Computed values

Crystal, Space group, Case, Theory, Result
MnFeCo₂, "Imm2, #44", +2.4% biaxial strain in the (001) plane, PBEsol, density of states within about 0.2 eV of the Fermi energy 0.891 states/eV per atom; mean Fermi speed 2.938 10⁵ m/s; spin polarization near the Fermi level 7.55 %; highest spin magnetic moment among all atomic sites 2.844 μ_B; half-trace of the in-plane stress tensor (compression negative) 8.353 GPa
IrPtSi2, Pmn21, -1.5% uniaxial strain along [010], PBEsol, unit-cell edge length a 3.558 Å; unit-cell edge length b 5.342 Å; length of lattice vector c 6.045 Å; crystal density 12.82 g/cm³; average nearest-neighbor distance 2.400 Å; d_min(Pt–first shell) 2.395 Å